Simulation summary

ordered Mg0.25Zn0.75Se0.5Te0.5 (Pm) was studied in BEEF-vdW, where its enthalpy of formation equals -0.7 eV per atom.
Within GGA-PBEsol, ordered LiIn0.5Al0.5Se0.5S1.5 (P1) is found to have a polycrystalline longitudinal sound velocity of 4.534 km/s, a polycrystalline transverse sound velocity of 2.369 km/s and an elastic-constant Debye temperature TD of 282.8 K.
the lanthanum copper aluminum silicide LaCuAlSi2 (I-4m2) was studied in GGA-PBEsol, where its electron-phonon resistivity at 300 K equals 21 micro-ohm cm.
orthorhombic lanthanum tantalate (uniaxial strain ∥ [010]: +2%) was studied in SevenNet-0 (machine-learned potential), where its total energy per atom referenced to zero strain equals 1.596 meV/atom and its axial stress under uniaxial loading (tensile positive) equals 1.802 GPa.
Within r²SCAN, the cesium tin antimonide CsSnSb (P3m1) is found to have a hole effective mass (harmonic mean over directions) of 0.225 m₀.
tungsten(VI) oxide (P-42_1m) (-1.5% (001) biaxial strain) was studied in GGA-PBEsol (remark: doubtful: the cell's symmetry or starting geometry may have kept it from a lower structure), where its length of lattice vector c equals 3.962 Å, its mass per unit volume equals 6.982 g cm⁻³, its average nearest-neighbor distance equals 1.817 Å, its minimum distance from W to its nearest neighbors equals 1.749 Å, its longest W–X distance (X = first-shell neighbor) equals 2.213 Å and its strain along the (001) plane normal equals 2.228 %. Measurements on unstrained WO3 (P21/c) find a density of 7.16 g/cm³ (specific gravity).
Within r²SCAN, manganese metasilicate (R-3) (+0.8% (0001) biaxial strain) is found to have a lowest optical phonon frequency at Γ (imaginary shown as negative) of 173.0 cm^-1.
CdZn5S6 (P-4m2) was studied in DD-r2SCANH, where its calculated E_gap equals 3.6 eV.
the beryllium zinc telluride BeZn3Te4 (R3m) was studied in GGA-PBEsol (remark: without LO-TO splitting), where its top zone-centre optical mode equals 467 cm^-1.
Ca2IrNi intermetallic (R3m) was studied in HSE06+D3(BJ), where its atomic volume equals 25 Å3/atom.
Within GGA-PBEsol, ordered InP0.5Sb0.5 (C2/m) is found to have an atomic volume of 24 Å3/atom.
Sc3MoRu4 intermetallic (P4/mmm) was studied in SevenNet-0 (machine-learned potential), where its B0 equals 182 GPa.
Within GGA-PBEsol, V4In2CO (P-3m1) is found to have a lowest optical phonon frequency at Γ (imaginary shown as negative) of 68.05 cm^-1, a basal-plane resistivity due to electron-phonon scattering at 300 K of 57.75 micro-ohm cm, an e-ph resistivity at 300 K (I ∥ c) of 64.94 micro-ohm cm, a λ of 0.634 and an electron mean free path λ (300 K) of 3.788 nm.
the potassium barium antimonide KBaSb (P6_3/mmc) was studied in PET-OMat-S (machine-learned potential), where its enthalpy of formation equals -0.7 eV per atom.
Within PET-OMat-S (machine-learned potential), YAu2Ge2 (I4/mmm) (at 3 GPa) is found to have an atomic volume of 20 Å3/atom.
the zinc nitride ZnN6 (C2) was studied in GGA-PBEsol (remark: doubtful), where its effective mass of electrons equals 1.42 m₀.